First-principles data

Ru2Ir2CuAl3 intermetallic (space group R-3m, #166), (11-20) surface plane, 4.2 Å film by PBEsol+DMFT → largest long-lived d-shell local moment in the paramagnetic state 0.427 Bohr magnetons, largest equal-time local magnetic moment of any d shell 1.598 Bohr magnetons, quasiparticle mass renormalization 1.280